Al3Ga3Nb2 (#115), neutral vacant gallium site (Va_{Ga}) (site 3 of 3), 32-atom cell, from the pure elements
functional: BEEF-vdW
formation enthalpy: 2.17 eV